{"compound": "Ag2CaP2", "space_group": "I4/mmm", "system": "neutral P vacancy (V_P), 25 atoms per supercell, pure elements as reference", "method": "DFT (PBE)", "ΔEf [eV]": 0.10}
{"compound": "Al2NiPt", "space_group": "I4/mmm", "system": "neutral Pt-on-Ni antisite (Pt_Ni), 32 atoms per supercell, pure elements as reference", "method": "revTPSS", "remark": "doubtful: it includes the strain energy of another functional's geometry", "ΔEf [eV]": -0.50}
{"compound": "Fe2CuSr3O6", "space_group": "P4/mmm", "system": "neutral native O interstitial (O_i), 48 atoms per supercell, pure elements as reference", "method": "revPBE", "remark": "doubtful: it includes the strain energy of another functional's geometry", "ΔEf [eV]": -2.45}
{"compound": "PdFeV2", "space_group": "P4/mmm", "system": "neutral Fe vacancy (Vac_Fe), 32 atoms per supercell, pure elements as reference", "method": "DFT (PBE)", "ΔEf [eV]": 2.14}
{"compound": "YSeH", "space_group": "P-6m2", "system": "neutral Y vacancy, 24-atom cell, from the pure elements", "method": "LAK", "remark": "doubtful: it includes the strain energy of another functional's geometry", "ΔEf [eV]": 9.72}
{"compound": "Ru2LaSi2", "space_group": "I4/mmm", "system": "neutral Si-on-Ru antisite (Si_Ru), 25 atoms per supercell, pure elements as reference", "method": "PET-OMat-S (machine-learned potential)", "ΔEf [eV]": 1.70}
{"compound": "fcc Au", "system": "neutral interstitial H (H_i), 27 atoms per supercell, pure elements as reference", "method": "DFT (PBEsol)", "remark": "doubtful", "ΔEf [eV]": 0.63}
{"compound": "AlGa2InP4", "space_group": "R3m", "system": "neutral P vacancy (V_P) (next to 3 Al and 1 Ga), 32 atoms per supercell, pure elements as reference", "method": "DFT (PBEsol)", "remark": "doubtful", "ΔEf [eV]": 3.73}
{"compound": "Pt3SeS5", "space_group": "P3m1", "system": "neutral S vacancy (site 3 of 5), 36-atom cell, from the pure elements", "method": "PBE+D3(BJ)", "ΔEf [eV]": 2.12}
{"compound": "Rh3Al", "space_group": "P63/mmc", "system": "neutral Rh vacancy, 24-atom cell, Rh-rich", "method": "DFT (PBEsol)", "ΔEf [eV]": 1.75}
{"compound": "fcc Ru", "system": "neutral interstitial H (H_i), 27 atoms per supercell, pure elements as reference", "method": "RPBE", "remark": "doubtful: it includes the strain energy of another functional's geometry", "ΔEf [eV]": 0.42}
{"compound": "pyrite-type SiP2", "space_group": "Pa-3", "system": "neutral Si vacancy (V_Si), 24-atom cell, P-rich growth conditions", "method": "DFT (PBEsol)", "ΔEf [eV]": 2.52}
{"compound": "GeSi5N8", "space_group": "I-4", "system": "neutral interstitial H (H_i), 28 atoms per supercell, pure elements as reference", "method": "DFT (PBE)", "ΔEf [eV]": 2.74}
{"compound": "tausonite (TiSrO3)", "system": "neutral Ti vacancy (V_Ti), 35 atoms per supercell, pure elements as reference", "method": "AM05", "remark": "doubtful: it includes the strain energy of another functional's geometry", "ΔEf [eV]": 15.41}
{"compound": "AlInMgO4", "space_group": "R3m", "system": "neutral native Al interstitial (Al_i), 28 atoms per supercell, pure elements as reference", "method": "MACE-MPA-0+D3(BJ) (machine-learned potential)", "ΔEf [eV]": 3.84}
{"compound": "anatase TiO2", "system": "neutral Ti vacancy (V_Ti), 30-atom cell, O-rich growth conditions", "method": "DFT (r2SCAN)", "remark": "doubtful: it includes the strain energy of another functional's geometry", "ΔEf [eV]": 6.91}
{"compound": "NiAs-type CuSn", "system": "neutral Sn-on-Cu antisite (Sn_Cu), 32-atom cell, Cu-rich growth conditions", "method": "DFT (PBEsol)", "remark": "doubtful", "ΔEf [eV]": 1.43}
{"compound": "ZnMgGe2Sb4", "space_group": "I-4", "system": "neutral Sb-on-Zn antisite (Sb_Zn), 32 atoms per supercell, pure elements as reference", "method": "DFT (PBEsol)", "remark": "doubtful", "ΔEf [eV]": 1.24}
{"compound": "Co2PtSi6", "space_group": "Immm", "system": "neutral native Pt interstitial (Pt_i), 36 atoms per supercell, pure elements as reference", "method": "DFT (PBE)", "ΔEf [eV]": 0.49}
{"compound": "Zn2SSe", "space_group": "P3m1", "system": "neutral Se vacancy (V_Se) (site 2 of 3), 36 atoms per supercell, pure elements as reference", "method": "DFT (PBEsol)", "ΔEf [eV]": 3.43}
{"compound": "MoWS3Te", "space_group": "P3m1", "system": "neutral Te vacancy (V_Te), 24 atoms per supercell, pure elements as reference", "method": "PBE+D3(BJ)", "ΔEf [eV]": 1.69}
{"compound": "TlGeI3", "space_group": "Cmcm", "system": "neutral I vacancy (V_I) (site 2 of 2), 30 atoms per supercell, pure elements as reference", "method": "MACE-MPA-0 (machine-learned potential)", "ΔEf [eV]": 1.46}
{"compound": "kyanite (Al2SiO5)", "space_group": "P-1", "system": "neutral Si vacancy (V_Si) (site 1 of 2), 32 atoms per supercell, pure elements as reference", "method": "PBE+D3", "remark": "doubtful: it includes the strain energy of another functional's geometry", "ΔEf [eV]": 14.82}
{"compound": "ScAl3O6", "space_group": "Cm", "system": "neutral O vacancy (next to 3 Al), 30-atom cell, from the pure elements", "method": "DFT (PBE)", "ΔEf [eV]": 6.43}
{"compound": "Al2GaInO6", "space_group": "R3", "system": "neutral Al vacancy (V_Al) (site 2 of 2), 40 atoms per supercell, pure elements as reference", "method": "MACE-MPA-0 (machine-learned potential)", "ΔEf [eV]": 11.03}
{"compound": "ZnMgO2", "space_group": "P4/mmm", "system": "neutral interstitial F (F_i), 32 atoms per supercell, pure elements as reference", "method": "DFT (r2SCAN)", "remark": "doubtful: it includes the strain energy of another functional's geometry", "ΔEf [eV]": 1.80}
{"compound": "YSc2N3", "space_group": "C2/m", "system": "neutral Sc vacancy (site 1 of 2), 24-atom cell, from the pure elements", "method": "DFT (PBEsol)", "remark": "doubtful: it includes the strain energy of another functional's geometry", "ΔEf [eV]": 9.74}
{"compound": "Ga3InTe2Se2", "space_group": "P3m1", "system": "neutral native Ga interstitial (Ga_i), 32 atoms per supercell, pure elements as reference", "method": "PBE+D3(BJ)", "ΔEf [eV]": 1.22}
{"compound": "Al6Ni3Co2Ir", "space_group": "I4/mmm", "system": "neutral Al-on-Ni antisite (Al_Ni) (14-fold site), 24 atoms per supercell, pure elements as reference", "method": "RPBE", "remark": "doubtful: it includes the strain energy of another functional's geometry", "ΔEf [eV]": 1.44}
{"compound": "Mo3TaSe8", "space_group": "P-6m2", "system": "neutral Se-on-Mo antisite (Se_Mo) (site 2 of 2), 36 atoms per supercell, pure elements as reference", "method": "PBE+D3(BJ)", "ΔEf [eV]": 4.63}
{"compound": "AlIn3N4", "space_group": "Pm", "system": "neutral In vacancy (V_In) (site 2 of 3), 32 atoms per supercell, pure elements as reference", "method": "PBE+D3(BJ)", "remark": "doubtful: it includes the strain energy of another functional's geometry", "ΔEf [eV]": 6.10}
{"compound": "ZrS2", "system": "neutral Zr vacancy in a sheet, 36-atom cell, S-rich", "method": "SevenNet-0+D3(BJ) (machine-learned potential)", "ΔEf [eV]": 2.03}